Calculated properties

With r2SCAN on HSE06 geometries, we obtain for a defect pair of a silicon-on-carbon antisite and silicon-site vanadium in 4H-SiC (4H polytype, charge 0, spin 1/2, on the quasi-cubic site of C and the quasi-cubic site of Si, about C1 symmetry, nucleus: Si with 4 C at 1.86 to 1.94 Å, 2.67 Å from the atom with the most spin) an integrated spin magnetization in the atom's Voronoi volume of 0.014 electrons.

Calculations on a defect pair of silicon-site phosphorus and silicon-site titanium (P(Si)–Ti(Si)) in β-Si3N4 (charge 0, spin 1/2, about C1 symmetry, nucleus: Ti with 4 N at 1.91 to 1.98 Å, part of the defect and with the most spin) with HSE06 hybrid DFT yield an integrated spin magnetization in the atom's Voronoi volume of 0.828 electrons, a s-orbital spin population in the atom's PAW sphere of 0.007 electrons, a site-projected net spin of p character (PAW sphere) of 0.009 electrons and an integrated d spin density inside the atomic PAW sphere of 0.780 electrons.

With HSE06 hybrid DFT, we obtain for a defect pair of hafnium-site niobium and hafnium-site silicon (Nb(Hf)–Si(Hf)) in monoclinic HfO2 (P2_1/c) (charge 0, spin 1/2, about C1 symmetry, nucleus: Si with 4 O at 1.64 to 1.72 Å, part of the defect, 3.81 Å from the atom with the most spin) an integrated spin magnetization in the atom's Voronoi volume of 0.001 electrons.

Calculations on a defect pair of gallium-site silicon and gallium-site silicon (Si(Ga)–Si(Ga)) in GaP (charge +1, spin 1/2, about C2v symmetry, nucleus: P with 1 Si at 2.27 Å and 3 Ga at 2.37 to 2.39 Å, 2.27 Å from the atom with the most spin, mean of 2 alike) with HSE06 hybrid DFT yield an integrated spin magnetization in the atom's Voronoi volume of 0.074 electrons, a s-orbital spin population in the atom's PAW sphere of 0.012 electrons, a site-projected net spin of p character (PAW sphere) of 0.018 electrons and an integrated d spin density inside the atomic PAW sphere of 0.007 electrons.

With HSE06 hybrid DFT, we obtain for a defect pair of a substitutional gold impurity and a substitutional antimony impurity (Au(Si)–Sb(Si)) in Si (charge 0, spin 1, about C3v symmetry, nucleus: Si with 4 Si at 2.34 to 2.36 Å, 5.85 Å from the atom with the most spin, mean of 3 alike) (remark: the ground state is unsure) an integrated spin magnetization in the atom's Voronoi volume of 0.019 electrons, a s-orbital spin population in the atom's PAW sphere of 0.002 electrons and a site-projected net spin of p character (PAW sphere) of 0.008 electrons.

Calculations on a defect pair of hafnium-site strontium and hafnium-site tantalum (Sr(Hf)–Ta(Hf)) in HfZrO4 (Pc) (polar orthorhombic phase, Hf and Zr in alternate (001) planes, charge 0, spin 1/2, about C1 symmetry, nucleus: Ta with 7 O at 1.85 to 2.28 Å, part of the defect, 3.74 Å from the atom with the most spin) with r2SCAN on HSE06 geometries (remark: this charge is never the stable one) yield an integrated spin magnetization in the atom's Voronoi volume of 0.000 electrons.

With r2SCAN on HSE06 geometries, we obtain for a defect pair of hafnium-site lanthanum and an interstitial hydrogen atom (La(Hf)–H(i)) in hafnon (HfSiO4) (charge +1, spin 1/2, about C1 symmetry, nucleus: O with 1 Si at 1.66 Å and 2 Hf at 2.19 to 2.30 Å, 2.24 Å from the atom with the most spin) (remark: the defect's images may have set the spin's place) an integrated spin magnetization in the atom's Voronoi volume of 0.341 electrons.

Calculations on silicon-site silver (Ag(Si)) in α-quartz SiO2 (charge +1, spin 1, about C1 symmetry, nucleus: Si with 4 O at 1.59 to 1.70 Å, 1.7 Å from the atom with the most spin, mean of 2 alike) with PBEsol on HSE06 geometries (remark: a lower, rearranged state exists; may be spin-contaminated) yield an integrated spin magnetization in the atom's Voronoi volume of -0.005 electrons.

With r2SCAN on HSE06 geometries, we obtain for a defect pair of aluminum-site gallium and aluminum-site hafnium (Ga(Al)–Hf(Al)) in AlN (charge 0, spin 1/2, about C1 symmetry, nucleus: N with 4 Al at 1.87 to 1.90 Å, 3.56 Å from the atom with the most spin) an integrated spin magnetization in the atom's Voronoi volume of 0.052 electrons.

Calculations on indium-site palladium (Pd(In)) in bixbyite In2O3 (charge 0, spin 1/2, on the In site with 6 O at a mean 2.18 Å, about Ci symmetry, nucleus: In with 6 O at 2.14 to 2.24 Å, 3.35 Å from the atom with the most spin, mean of 2 alike, the higher in axial coupling's size of 2 such) with HSE06 hybrid DFT yield an integrated spin magnetization in the atom's Voronoi volume of 0.000 electrons and a s-orbital spin population in the atom's PAW sphere of -0.001 electrons.

Calculations on Ni on La's site in hexagonal La2O3 (P-3m1) (charge -1, spin 1, about C3v symmetry, nucleus: Ni with 4 O at 2.00 to 2.03 Å, part of the defect and with the most spin) with HSE06 hybrid DFT yield an integrated spin magnetization in the atom's Voronoi volume of 1.784 electrons, a s-orbital spin population in the atom's PAW sphere of 0.008 electrons, a site-projected net spin of p character (PAW sphere) of 0.014 electrons and an integrated d spin density inside the atomic PAW sphere of 1.700 electrons.

Calculations on a defect pair of tin-site tantalum and tin-site zinc (Ta(Sn)–Zn(Sn)) in rutile SnO2 (P4_2/mnm) (charge +1, spin 1, about C1 symmetry, nucleus: Sn with 6 O at 2.02 to 2.19 Å, 4.93 Å from the atom with the most spin) with HSE06 hybrid DFT yield an integrated spin magnetization in the atom's Voronoi volume of -0.007 electrons, a s-orbital spin population in the atom's PAW sphere of -0.004 electrons, a site-projected net spin of p character (PAW sphere) of -0.007 electrons, an integrated d spin density inside the atomic PAW sphere of -0.002 electrons and a N_f↑ − N_f↓ in the atom's PAW sphere of 0.001 electrons.

Calculations on a defect pair of nitrogen-site arsenic and gallium-site manganese (As(N)–Mn(Ga)) in GaN (charge +1, spin 3/2, about Cs symmetry, nucleus: Mn with 3 N at 1.89 to 1.90 Å and 1 As at 2.28 Å, part of the defect and with the most spin) with HSE06 hybrid DFT yield an integrated spin magnetization in the atom's Voronoi volume of 3.240 electrons, a s-orbital spin population in the atom's PAW sphere of 0.027 electrons, a site-projected net spin of p character (PAW sphere) of 0.028 electrons and an integrated d spin density inside the atomic PAW sphere of 3.127 electrons.

Calculations on a defect pair of oxygen-site chlorine and an interstitial hydrogen atom (Cl(O)–H(i)) in monoclinic ZrO2 (charge +1, spin 1/2, on the O site with 3 Zr at a mean 2.09 Å, about C1 symmetry, nucleus: Zr with 6 O at 2.11 to 2.27 Å and 1 Cl at 2.44 Å, with the most spin) with DD-PBE0 on HSE06 geometries (remark: this charge is never the stable one) yield an integrated spin magnetization in the atom's Voronoi volume of 0.435 electrons.

Calculations on N on P's site next to a vacancy of P in zinc-blende InP (F-43m) (charge 0, spin 1/2, about C1 symmetry, nucleus: In with 1 N at 2.25 Å and 2 P at 2.64 Å, with the most spin) with r2SCAN on HSE06 geometries (remark: this charge is never the stable one) yield an integrated spin magnetization in the atom's Voronoi volume of 0.345 electrons.